First-principles data

With r2SCAN+rVV10, we obtain for Ti3Se4(10-10) on a 4H SiC(11-20) substrate (remark: this method failed a lab check: work of separation) a W_sep of 1.44 J/m^2.
With r2SCAN+rVV10 with HSE06 band edges, we obtain for the SnO2(110)/CaSO4(100) interface a valence band step from CaSO4 to SnO2 of 0.323 eV and a conduction band step from CaSO4 to SnO2 of -5.04 eV.
Calculations on Fm-3m MgS(100) on Pa-3 MgTe2(100) with r2SCAN+rVV10 yield a W_sep of 0.339 J/m^2, a shortest interatomic distance across the interface of 3.10 Å and an interface dipole of 0.0275 eV.
With r2SCAN+rVV10, we obtain for cubic ZnS(110) on a Nb2O5(100) substrate a W_sep of 0.447 J/m^2, a shortest interatomic distance across the interface of 1.99 Å and an interface dipole of 0.209 eV.
Calculations on the Co2Rh2Be3Si(113) surface (space group P-4m2) (spin-restricted) with r²SCAN yield a specific surface energy of 2.79 J/m^2.
With r2SCAN+rVV10, we obtain for TaTe4(100) on a MgO(100) substrate a shortest interatomic distance across the interface of 3.13 Å and an interface dipole of 0.0584 eV.
With r2SCAN+rVV10, we obtain for TbZn(100) on a KF(100) substrate (remark: this method failed a lab check: work of separation) a W_sep of 0.423 J/m^2.
With r2SCAN+rVV10, we obtain for P42/mnm IrO2(100) on Pm-3m BaZrO3(100), fit 2 a shortest interatomic distance across the interface of 1.93 Å and an interface dipole of 1.62 eV.